Task: estimate the transition-state theory on HSE06-D3(BJ)//r²SCAN+rVV10 result for GeCl4 adsorbed on methyl-terminated amorphous SiO2 with residual OH (2.8 Si-CH3 and 1.4 OH per nm²), a model of SiOCH (1.45 nm² cell, gas at 10 Pa) (remark: not checked against measurements; one patch of a glass that a learned potential made; the slab may have a lower form).
Answer: lg θ_eq for molecular adsorption at 250 °C, with no reactions considered -6.9

Task: estimate the transition-state theory on r²SCAN+rVV10 result for MoF6 adsorbed on a full inhibitor layer of 3-hexyne (bound by hexyne → C6H9* + ½ H2; 3.4 per nm²), less one molecule per cell, on clean (110) surface of tungsten (1.48 nm² cell, gas at 10 Pa) (remark: not checked against measurements; with estimated vibrations).
Answer: lg θ_eq for molecular adsorption at 400 °C, with no reactions considered 0.0

Q: What does transition-state theory on HSE06-D3(BJ)//r²SCAN+rVV10 give for MoO2Cl2 adsorbed on a full inhibitor layer of HCOOH (bound by HCOOH + NH2* → CHO2* + NH3; 4.3 per nm²) on amorphous Si3N4, surface groups: 4.3 NH2/nm² + 4.3 NH/nm² (1.16 nm² cell, gas at 10 Pa) (remark: not checked against measurements; one patch of a glass that a learned potential made; the slab has a lower form; with estimated vibrations)?
A: The lg θ_eq for molecular adsorption at 400 °C, with no reactions considered is -6.1.